optB86b-vdW gives the WSi2N4/WSi2N4 bilayer at 0° twist in AbBcBbA BcCaCcB registry (P = 8 GPa along the layer normal, ABC notation starting at the bottom, uppercase for anion sites) (remark: not checked against measurements) a valence-band maximum (VBM) vs. vacuum above the slab of -4.734 eV and a vacuum-aligned CBM (top-side vacuum reference) of -3.164 eV.
optB86b-vdW gives a bilayer of boron phosphide on MoSSe (Se-Mo-S from the bottom) in AbA Cb stacking (sites lettered from the bottom, anions in capitals, strained to a common lattice) (remark: not checked against measurements) a valence-band maximum (VBM) vs. vacuum above the slab of -5.356 eV and a vacuum-aligned CBM (top-side vacuum reference) of -4.388 eV.
DFT-LDA gives a 5-layer stack of H-MoTe2 in AbA BcB AbA CaC AbA stacking (stacking sequence read from the bottom up, capital letters denote anions) (remark: not checked against measurements) a valence-band maximum (VBM) vs. vacuum above the slab of -4.972 eV and a vacuum-aligned CBM (top-side vacuum reference) of -4.230 eV.
rev-vdW-DF2 gives a bilayer of H-WSTe (S-W-Te from the bottom) on H-WSTe (Te-W-S from the bottom) in AbA BaB stacking (stacking sequence read from the bottom up, capital letters denote anions) (remark: not checked against measurements) a valence-band maximum (VBM) vs. vacuum above the slab of -3.870 eV and a vacuum-aligned CBM (top-side vacuum reference) of -3.348 eV.
rev-vdW-DF2 predicts that 6-layer MoS2 with the layer registry AbA/BcB/AbA/CaC/BcB/CaC (stacking sequence read from the bottom up, capital letters denote anions) (remark: not checked against measurements) has a valence-band maximum (VBM) vs. vacuum above the slab of -5.447 eV and a vacuum-aligned CBM (top-side vacuum reference) of -4.582 eV.
rev-vdW-DF2 predicts that an antiparallel bilayer of Bi2Se3 in AbCaB CbAcB stacking (stacking sequence read from the bottom up, capital letters denote anions) (remark: not checked against measurements) has a valence-band maximum (VBM) vs. vacuum above the slab of -5.806 eV and a vacuum-aligned CBM (top-side vacuum reference) of -5.254 eV.
r2SCAN+rVV10 gives a bilayer of GaSe-type GaInSe2 (Se-Ga-In-Se from the bottom) on ZrSe2 in AbC AccA stacking (sites lettered from the bottom, anions in capitals, strained to a common lattice) (remark: not checked against measurements) a highest valence-band energy minus the top-side vacuum energy, at 0.14 of the way from the Γ point to the K point of -6.229 eV, a VBM weight on layer 1 from the bottom of 20 %, a VBM weight on layer 2 from the bottom of 80 %, a vacuum-aligned CBM at M (top-side vacuum reference) of -5.385 eV, a contribution of layer 1 from the bottom to the conduction band minimum of 99 % and a contribution of layer 2 from the bottom to the conduction band minimum of 1 %.
rev-vdW-DF2 predicts that a 6-layer stack of WSe2 in AbA BcB AbA BcB CaC BcB stacking (stacking sequence read from the bottom up, capital letters denote anions) (remark: not checked against measurements) has a valence-band maximum (VBM) vs. vacuum above the slab of -5.072 eV and a vacuum-aligned CBM (top-side vacuum reference) of -4.049 eV.
rev-vdW-DF2 gives a HfS2-supported HfSSe layer (S-Hf-Se bottom to top) in AbC BcA registry (atomic planes listed from the bottom, A/B/C for anions, layers strained to share one in-plane unit cell) (remark: not checked against measurements) a valence-band maximum (VBM) vs. vacuum above the slab of -5.831 eV and a vacuum-aligned CBM (top-side vacuum reference) of -5.405 eV.
r2SCAN meta-GGA gives GaInTe3 monolayer, α-In2Se3 structure, tellurium-gallium-tellurium-indium-tellurium from the bottom (polar initial geometry, 4-coordinated metal lower and 6-coordinated metal upper, then relaxed) (remark: not checked against measurements) a valence-band maximum (VBM) vs. vacuum above the slab of -5.629 eV and a vacuum-aligned CBM (top-side vacuum reference) of -5.165 eV.
DFT-LDA predicts that a bilayer of GaSe-type Ga2SSe (Se-Ga-Ga-S from the bottom) on PtSe2 in AbC BccB stacking (atomic planes listed from the bottom, A/B/C for anions, layers strained to share one in-plane unit cell) (remark: not checked against measurements) has a valence-band maximum (VBM) vs. vacuum above the slab of -5.682 eV and a vacuum-aligned CBM (top-side vacuum reference) of -4.570 eV.
rev-vdW-DF2 predicts that a two-layer slab of CdI2-type PbCl2 stacked parallel as AbC AbC (stacking sequence read from the bottom up, capital letters denote anions) (remark: not checked against measurements) has a valence-band maximum (VBM) vs. vacuum above the slab of -7.419 eV and a vacuum-aligned CBM (top-side vacuum reference) of -4.564 eV.
optB86b-vdW gives AP-bilayer InTe of the GaSe type in AbbA CbbC stacking (stacking sequence read from the bottom up, capital letters denote anions) (remark: not checked against measurements) a valence-band maximum (VBM) vs. vacuum above the slab of -5.180 eV and a vacuum-aligned CBM (top-side vacuum reference) of -4.244 eV.
DFT-LDA predicts that a CuInP2S6-type monolayer of CuAlP2S6 (relaxed from a polar start, dipole pointing up) (remark: not checked against measurements; another form is lower than the polar one) has a valence-band maximum (VBM) vs. vacuum above the slab of -5.839 eV and a vacuum-aligned CBM (top-side vacuum reference) of -3.556 eV.
PBEsol with spin-orbit coupling gives the NbOI2-type monolayer TaOBrI oriented with Br above and I below (structure relaxed starting from a polar configuration) (remark: not checked against measurements; it has no polar well) a valence band maximum relative to the vacuum above (at 0.09 of the way from X to S) of -5.418 eV and an Y-valley conduction band edge E_c relative to the vacuum level on the upper side of -4.595 eV.